Compound & Case & Functional & Remark & Result \\
\hline
amorphous Al2O3 with 7.2 OH per nm² & reaction Mo(CO)6 → Mo(CO)5* + CO at a full inhibitor layer of methanesulfonic acid (bound by MeSO3H + OH* → CH3SO3* + H2O; 3.6 per nm²), 1.11 nm² cell, gas at 10 Pa & transition-state theory on rev-vdW-DF2//r2SCAN+rVV10 & not checked against measurements; an unconfirmed saddle; one patch of a glass that a learned potential made; the slab has a lower form; with estimated vibrations & log10 of the site-normalized net reaction rate in s⁻¹ at 150 °C, with competing channels neglected -29.4; log10 of the site-normalized net reaction rate in s⁻¹ at 250 °C, with competing channels neglected -23.6; log10 of the site-normalized net reaction rate in s⁻¹ at 350 °C, with competing channels neglected -19.7 \\
amorphous SiO2 film surface with an areal OH density of 4.1/nm² & reaction [C6H14Si]H* + RuO4 → [C6H14Si]ORuO2(OH)* at a full inhibitor layer of butyl(dimethylamino)dimethylsilane (bound by SiMe2(nBu)(NMe2) + H* → SiC6H15* + C2H7N; 2.1 per nm²), 1.45 nm² cell, gas at 10 Pa & transition-state theory on rev-vdW-DF2//r2SCAN+rVV10 & not checked against measurements; one patch of a glass that a learned potential made; the product can fall back, so it assumes a further step that takes 1 s; the slab has a lower form; with estimated vibrations & log10 of the site-normalized net reaction rate in s⁻¹ at 150 °C, with competing channels neglected -4.3; log10 of the site-normalized net reaction rate in s⁻¹ at 250 °C, with competing channels neglected -4.2; log10 of the site-normalized net reaction rate in s⁻¹ at 350 °C, with competing channels neglected -5.4 \\
(110)-oriented silicon terminated with one hydrogen per topmost surface atom & reaction Si-H* + SiMe3(NMe2) → Si-NMe2* + SiHMe3 (SiMe3(NMe2) = (dimethylamino)trimethylsilane), 1.25 nm² cell, gas at 10 Pa & transition-state theory on r2SCAN+rVV10 & this method missed its lab check on sticking probabilities; with estimated vibrations & log10 of the site-normalized net reaction rate in s⁻¹ at 150 °C, with competing channels neglected -26.8; log10 of the site-normalized net reaction rate in s⁻¹ at 250 °C, with competing channels neglected -22.2; log10 of the site-normalized net reaction rate in s⁻¹ at 350 °C, with competing channels neglected -19.0; log10 of the site-normalized net reaction rate in s⁻¹ at 450 °C, with competing channels neglected -16.7 \\
amorphous HfO2 film surface with an areal OH density of 6.7/nm² & reaction [C4H9S]* + HfCl4 → Cl* + [C4H9S]HfCl3 at a full inhibitor layer of butanethiol (bound by BuSH + OH* → C4H9S* + H2O; 3.3 per nm²), 1.19 nm² cell, gas at 10 Pa & transition-state theory on HSE06-D3(BJ)//r2SCAN+rVV10 & not checked against measurements; from a constrained structure, not a true saddle; one patch of a glass that a learned potential made; the products lie above the transition state; with estimated vibrations & log10 of the site-normalized net reaction rate in s⁻¹ at 150 °C, with competing channels neglected -4.1; log10 of the site-normalized net reaction rate in s⁻¹ at 250 °C, with competing channels neglected 0.5; log10 of the site-normalized net reaction rate in s⁻¹ at 350 °C, with competing channels neglected 2.5 \\
bare Ru(0001) & reaction MoCl5 → MoCl4* + Cl* at a full inhibitor layer of (dimethylamino)trimethylsilane (bound by SiMe3(NMe2) → SiC5H14N* + ½ H2; 1.9 per nm²), 1.57 nm² cell, gas at 10 Pa & transition-state theory on rev-vdW-DF2//r2SCAN+rVV10 & not checked against measurements; the inhibitors move aside, over an unknown barrier; the product can fall back, so it assumes a further step that takes 1 s; with estimated vibrations & log10 of the site-normalized net reaction rate in s⁻¹ at 250 °C, with competing channels neglected 2.3; log10 of the site-normalized net reaction rate in s⁻¹ at 400 °C, with competing channels neglected 1.9; log10 of the site-normalized net reaction rate in s⁻¹ at 550 °C, with competing channels neglected 1.7 \\
pristine C54-TiSi2(001) & reaction MoO2Br2 → MoOBr2* + O*, 1.57 nm² cell, gas at 10 Pa & transition-state theory on optB88-vdW//r2SCAN+rVV10 & r2SCAN+rVV10 missed its lab check on sticking probabilities; a higher saddle may lie on the way; includes a rearrangement of the surface; other bonds change too; the product can fall back, so it assumes a further step that takes 1 s; the slab has a lower form; with estimated vibrations & log10 of the site-normalized net reaction rate in s⁻¹ at 150 °C, with competing channels neglected -0.7; log10 of the site-normalized net reaction rate in s⁻¹ at 250 °C, with competing channels neglected -0.3; log10 of the site-normalized net reaction rate in s⁻¹ at 350 °C, with competing channels neglected -0.1; log10 of the site-normalized net reaction rate in s⁻¹ at 450 °C, with competing channels neglected 0.0 \\
bare TiN(100) & reaction MoCl5 → MoCl4* + Cl* at a full inhibitor layer of benzotriazole (bound by benzotriazole → C6H4N3* + ½ H2; 5.0 per nm²), 1.78 nm² cell, gas at 10 Pa & transition-state theory on optB88-vdW//r2SCAN+rVV10 & not checked against measurements; from a constrained structure, not a true saddle; its electronic state is in doubt; the adsorbed precursor is ionized, so this holds only at about one per cell; the final products' energy is unknown; with estimated vibrations & log10 of the site-normalized net reaction rate in s⁻¹ at 250 °C, with competing channels neglected -38.7; log10 of the site-normalized net reaction rate in s⁻¹ at 400 °C, with competing channels neglected -30.6; log10 of the site-normalized net reaction rate in s⁻¹ at 550 °C, with competing channels neglected -25.4 \\
bare Cu(111) slab & reaction Hf(NMe2)4 → C8H23HfN4* + H* (by C-H scission; Hf(NMe2)4 = tetrakis(dimethylamido)hafnium) at a full inhibitor layer of butylphosphonic acid (bound by BuPO3H2 → PC4H10O3* + ½ H2; 5.4 per nm²), less one molecule per cell,, 1.48 nm² cell, gas at 10 Pa & transition-state theory on optB88-vdW//r2SCAN+rVV10 & not checked against measurements; a surface atom is drawn up, over an unknown barrier; from a constrained structure, not a true saddle; the final products' energy is unknown; the inhibitors move aside, over an unknown barrier; the reference layer relaxed to a lower form; with estimated vibrations & log10 of the site-normalized net reaction rate in s⁻¹ at 150 °C, with competing channels neglected -31.1; log10 of the site-normalized net reaction rate in s⁻¹ at 250 °C, with competing channels neglected -26.2; log10 of the site-normalized net reaction rate in s⁻¹ at 350 °C, with competing channels neglected -22.8 \\
hydroxylated monoclinic ZrO2(-111), with 4.5 bridging OH per nm² & reaction [C6H6N]* + Ru(EtCp)2 → EtCp* + [C6H6N]Ru(EtCp)* (Ru(EtCp)2 = bis(ethylcyclopentadienyl)ruthenium) at a full inhibitor layer of aniline (bound by aniline + OH* → C6H6N* + H2O; 2.3 per nm²), 1.33 nm² cell, gas at 10 Pa & transition-state theory on rev-vdW-DF2//r2SCAN+rVV10 & not checked against measurements; from a constrained structure, not a true saddle; the product can fall back, so it assumes a further step that takes 1 s; with estimated vibrations & log10 of the site-normalized net reaction rate in s⁻¹ at 150 °C, with competing channels neglected -27.6; log10 of the site-normalized net reaction rate in s⁻¹ at 250 °C, with competing channels neglected -25.2; log10 of the site-normalized net reaction rate in s⁻¹ at 350 °C, with competing channels neglected -23.5 \\
bare Mo(110) slab & reaction Mo(CO)6 → Mo(CO)5* + CO* at a full inhibitor layer of benzenethiol (bound by PhSH → C6H5* + S* + ½ H2; 2.0 per nm²), 1.54 nm² cell, gas at 10 Pa & transition-state theory on r2SCAN+rVV10 & not checked against measurements; the product can fall back, so it assumes a further step that takes 1 s; with estimated vibrations & log10 of the site-normalized net reaction rate in s⁻¹ at 150 °C, with competing channels neglected -2.5; log10 of the site-normalized net reaction rate in s⁻¹ at 250 °C, with competing channels neglected -2.8; log10 of the site-normalized net reaction rate in s⁻¹ at 350 °C, with competing channels neglected -4.1 \\
amorphous Si3N4 with 4.3×10¹⁴ cm⁻² NH2 and 4.3×10¹⁴ cm⁻² NH & reaction Mo(MeCp)(CO)2(NO) → Mo(MeCp)(CO)(NO)* + CO (Mo(MeCp)(CO)2(NO) = dicarbonyl(methylcyclopentadienyl)(nitrosyl)molybdenum) at a full inhibitor layer of acetylacetone (enol) (bound by Hacac + NH2* → C5H7O2* + NH3; 3.4 per nm²), less one molecule per cell,, 1.16 nm² cell, gas at 10 Pa & transition-state theory on ωB97M-V//r2SCAN+rVV10 & not checked against measurements; an unconfirmed saddle; its edge-sharing tetrahedra may be unusually reactive; one patch of a glass that a learned potential made; the slab has a lower form; with estimated vibrations & log10 of the site-normalized net reaction rate in s⁻¹ at 150 °C, with competing channels neglected -17.7; log10 of the site-normalized net reaction rate in s⁻¹ at 250 °C, with competing channels neglected -14.6; log10 of the site-normalized net reaction rate in s⁻¹ at 350 °C, with competing channels neglected -12.5 \\
bare W(110) & reaction [C6H5N]H* + Ta(NMe2)5 → [C6H5N]Ta(NMe2)4* + HNMe2 (Ta(NMe2)5 = pentakis(dimethylamido)tantalum) at a full inhibitor layer of aniline (bound by aniline → C6H6N* + ½ H2; 2.0 per nm²), 1.48 nm² cell, gas at 10 Pa & transition-state theory on optB88-vdW//r2SCAN+rVV10 & not checked against measurements; an unconfirmed saddle; with estimated vibrations & log10 of the site-normalized net reaction rate in s⁻¹ at 150 °C, with competing channels neglected 0.0; log10 of the site-normalized net reaction rate in s⁻¹ at 250 °C, with competing channels neglected -1.2; log10 of the site-normalized net reaction rate in s⁻¹ at 350 °C, with competing channels neglected -2.0 \\